DFT results

According to r²SCAN, ordered RhAl0.5In0.5 (No. 166) (2/2 superlattice) has a density of electronic states g(E) within roughly 0.4 eV on either side of the Fermi level of 0.438 states/eV per atom.
At the HSE level, Mg2TiGeO6 (No. 12) (1/1 superlattice) shows a V/N of 9.4 A^3/atom.
At the r2SCAN+D3(BJ) level, niobium(IV) sulfide (No. 166) shows an a-axis lattice constant of 3.366 angstrom, a c-axis length of 18.07 angstrom, a volumetric mass density of 4.412 g cm⁻³, an average nearest-neighbor distance ⟨dNN⟩ of 2.471 angstrom and a mean Nb–neighbor distance (6 nearest neighbors) of 2.471 angstrom. As measured, NbS2 (phase not stated) has a density of 4.4 g/cm³.
According to r2SCAN+rVV10, MnNiSe2 (No. 115) has a reflectance R at λ = 589 nm of 36.66 %, a 589 nm refractive index of 2.590, an optical extinction coefficient at a wavelength of 589 nm of 1.862, a 193 nm refractive index of 1.469 and an optical extinction coefficient at a wavelength of 193 nm of 1.402.
According to GGA-PBEsol, AuCuAgS2 (No. 59) (2/2 superlattice) has a density of electronic states g(E) within roughly 0.4 eV on either side of the Fermi level of 0.284 states/eV per atom.
At the PET-OMAD-S (machine-learned potential) level, Cs2BiSbS4 (No. 160) (1/1 superlattice) shows a bulk elastic modulus of 38 GPa.
According to HSE, NaLiSc2S4 (P3m1) (2 + 2 superlattice) has a strong optical absorption onset E_onset at 10 μm⁻¹ of 3.639 eV, a reflectance R at λ = 589 nm of 18.75 %, a 589 nm refractive index of 2.527, an optical extinction coefficient at a wavelength of 589 nm of 0.000, a 193 nm refractive index of 2.161 and an optical extinction coefficient at a wavelength of 193 nm of 1.746.
According to GGA-PBEsol, Mo2CoNi (No. 25) has a formation enthalpy of -0.03 eV per atom.
According to r²SCAN, IrAl5 (No. 123) has a density of electronic states g(E) within roughly 0.4 eV on either side of the Fermi level of 0.311 states/eV per atom.
At the r²SCAN level, ordered Sr0.5Ca0.5NbO3 (No. 123) (2/2 superlattice) shows a formation enthalpy of -3.03 eV per atom.
According to PBEsol+SOC, CaCoSi (No. 129) has a density of electronic states g(E) within roughly 0.4 eV on either side of the Fermi level of 0.634 states/eV per atom.
According to rSCAN, MoAl5 (No. 182) has a density of electronic states g(E) within roughly 0.4 eV on either side of the Fermi level of 0.182 states/eV per atom.